First-principles data

When an In atom (with a share of the trapped electrons; neighbours O at 2.08, 2.20, 2.21 and 2.28 Å; nearest metal Zn at 2.98 Å; 2.12 Å from the defect) at an O vacancy (charge 0; the missing O was bonded to 4 In; nearest metals In at 2.0 Å, In at 2.1 Å, In at 2.3 Å, In at 2.4 Å and In at 3.5 Å) in amorphous In-Zn oxide (In:Zn = 5:1) is calculated with r²SCAN (remark: a learned potential made the glass; it may ionize in a larger cell), the number of s electrons gained within the atom's sphere on introducing the defect is 0.11.
We ran r²SCAN on a Zn atom (with a share of the trapped electrons; neighbours O at 1.92, 1.94 and 1.98 Å; nearest metal Zn at 2.69 Å; 2.18 Å from the defect) at an O vacancy (charge 0; the missing O was bonded to 3 In and 2 Zn; nearest metals In at 1.5 Å, Zn at 2.2 Å, Zn at 2.3 Å, In at 2.6 Å and In at 2.6 Å) in amorphous In-Zn oxide (In:Zn = 1:5) (remark: a learned potential made the glass) and found that its number of s electrons gained within the atom's sphere on introducing the defect is 0.06.